Simulation summary

Calculations on the H–Y complex (H_i–Y_Al) in sapphire (aluminum oxide) (defect charge +1, C1 point symmetry) with PBEsol at r²SCAN's lattice yield a H–O bond length at the defect of 1.016 Å and a H···A distance (A = nearest acceptor faced by the defect H, here O) of 1.662 Å.

Calculations on B on Si's site next to interstitial H in Si2N2O in Cmc21 (charge 0, C1 symmetry) with r2SCAN yield a H–O bond length at the defect of 0.962 Å, a H···A distance (A = nearest acceptor faced by the defect H, here N) of 2.48 Å, an interatomic distance d_B–N from the defect B, averaged over 3 adjacent N atoms of 1.486 Å and a total magnetic moment (spin contribution) of 0 Bohr magnetons.

Calculations on the H–vacancy complex (H_i–V_Hf) in monoclinic hafnia in P21/c, #14 (defect charge -3, C1 point symmetry) with RPBE at r²SCAN's lattice yield a H–O bond length at the defect of 1.000 Å and a H···A distance (A = nearest acceptor faced by the defect H, here O) of 1.72 Å.

With PBEsol at r²SCAN's lattice, we obtain for the H–Mg complex (H_i–Mg_Ga) in beta-gallium(III) oxide (net charge 0, gallium site of coordination number 6, defect symmetry C1) a H–O bond length at the defect of 1.008 Å and a H···A distance (A = nearest acceptor faced by the defect H, here O) of 1.753 Å.